Simulation summary

Within r2SCAN ΔSCF on r2SCAN+rVV10 geometries, a surface Ni atom (bonded to 4 Si, and to Cl of the adsorbate; 0.1 Å above the adsorbate-free surface's top heavy atom) beside intact adsorbed BCl3 on bare (010) surface of NiSi (space group Pnma, b < a and b < c) (coverage 0.89 per nm²) (remark: its lab check passed, but had no case like this; the thin slab distorts; the surface is metastable, as it has a lower form; its calibration, in a metal, may not carry over; at best metastable, as a reacted form is lower) is found to have a binding energy of the Ni 2p3/2 photoemission line (zero at the Fermi level, calibrated using one measured line) of 852.91 eV.
Hf–O bond cleavage in Hf(OH)2F-OHf(OH)3 (a cluster model of HfO2) by HCl in aqueous solution (3 further explicit waters, etchant at 1 mol/L, its parts already together, a path on which the metal first binds the new group) was studied in ωB97M-V/SMD//B3LYP-D4 (remark: this method missed its lab check; the change with temperature is unreliable; the metal has fewer neighbors than in many solids, so may react far more easily than its film; the metal may hold too few waters; ωB97M-V's barriers on metals are below measured ones; forms with a further bridge, which can be much lower, were left out), where its activation free energy at 80 °C (largest rise from the reactants or any earlier minimum) equals 57.4 kJ/mol and its common logarithm of the transition-state theory (TST) rate per bond per second with 1 molar pre-associated etchant at 80 °C equals 4.4.
Ti(cyclo[CCHCHCHCH]) adsorbed on Si-terminated C54-TiSi2(111) precovered with 8.8 Si per nm² (1.36 nm² cell) was studied in RPBE//rev-vdW-DF2 (remark: the same calculation in rev-vdW-DF2 missed its lab check on clean surfaces), where its formation energy w.r.t. Ti(s) + CH4(g) + H2(g) equals 4.82 eV and its shift in adsorption energy vs. the clean surface (positive if weaker) equals -0.41 eV.
gaseous WCp2 (name: bis(cyclopentadienyl)tungsten) was studied in ωB97M-V//ωB97X-D3(BJ), where its W 5d character of the added electron's orbital in the geometry-optimised anion equals 75 %, its W 6s character of the added electron's orbital in the geometry-optimised anion equals 17 % and its rms radius of the added electron's orbital at the anion equilibrium geometry equals 1.7 Å.
an isolated pair of neutral Li atoms (lowest electronic state found, the interaction energy over the bare nuclei's repulsion) was studied in scalar-relativistic r2SCAN (remark: not checked against measurements), where its screening function χ at an internuclear separation of 0.25 Å equals 0.391, its screening function χ at an internuclear separation of 0.3 Å equals 0.341, its screening function χ at an internuclear separation of 0.35 Å equals 0.296, its screening function χ at an internuclear separation of 0.4 Å equals 0.255, its screening function χ at an internuclear separation of 0.45 Å equals 0.218 and its screening function χ at an internuclear separation of 0.5 Å equals 0.186.
the silicon nitride wet-etch step in which water, aided by HF, cleaves the Si-N bond of the model cluster Si(NHSiH3)2F-NHSiH3 in aqueous solution (3 further explicit waters, etchant at 1 mol/L, associative path) was studied in r2SCAN-D4/SMD//B3LYP-D4 (remark: this method missed its lab check), where its G(TS3, Si-N breaking) − ΣG(isolated reactants) at 25 °C equals 26.2 kJ/mol and its G_rel of the product complex (25 °C, reference: infinitely separated reactants) equals -18.4 kJ/mol.
The reaction SiH3CH3(g) → SiH2CH3* + H* (dissociative adsorption; SiH2CH3 goes to the Ge atom and H to the Si atom) at the two atoms of one dimer (bare Si and bare Ge) on clean Si0.75Ge0.25(001)-(2×1) strained to Si (−1.0%) (2.36 nm² cell) was studied in rev-vdW-DF2//r2SCAN+rVV10 (remark: not checked against measurements; one random arrangement of the alloy), where its pre-reaction adsorption energy, negative when bound equals -0.57 eV and its reaction energy relative to the separated reactants equals -1.70 eV.
Within PBEsol ΔSCF on HSE06+D3(BJ) geometries, an O atom (bonded to 4 Al at 1.83 to 2.14 Å; 4.3 Å into the amorphous Al2O3 from the interface) in a stack of a-Al2O3 on monolayer MoS2 (remark: atoms' shifts narrowly missed their lab check; one small model of the interface) is found to have an O 1s XPS peak shift towards higher binding energy from the average position inside the amorphous Al2O3 of 0.08 eV, an O 1s binding-energy shift in the initial-state approximation, referenced to the mean line inside the amorphous Al2O3 layer of 0.19 eV and a final-state part of the O 1s CLS (vs. a-Al2O3 interior mean) of -0.11 eV.